First-principles data

WLuN3 in C2/c, no. 15 was studied in DFT-r2SCAN, where its magnetic moment equals 0.0 μ_B/atom.
Within DFT-r2SCAN, Ta2N in P-3m1 is found to have a magnetic moment of 0.0 μ_B/atom.